First-principles data

Calculations on O segregants at the asymmetric 52.2° Σ75 (3 -4 0)/(2 -11 10) grain boundary in fcc Ir (lowest-energy structure located, 5.41 solutes per nm²) with DFT-PBEsol (remark: not checked against measurements; the solute changed the boundary's structure; a lower structure may exist) yield a Ē_seg per solute atom from the most stable bulk Ir site, negative if bound of -2.59 eV.